Simulation summary

NiBaS2 (space group P4/nmm, no. 129), (100) surface plane, 6.5 Å slab by PBEsol → average nearest-neighbor distance 2.427 Å, film thickness (nucleus to nucleus) 4.430 Å, minimum distance between any two atoms 2.174 Å
SnMg2SiN4 (space group Pc, no. 7), neutral vacancy on the nitrogen sublattice (site 1 of 4), relative to the pure elements, supercell of 32 atoms by PBEsol → formation energy 4.80 eV
pyrite-type RuS2 (space group Pa-3), neutral S-on-Ru antisite, 24-atom cell by PBEsol → theoretical E_LUMO − E_HOMO 0.000 eV
GeSn3Si2N8 (space group Pm, no. 6) by PET-OMat-S (machine-learned potential) → enthalpy of formation -0.19 eV/atom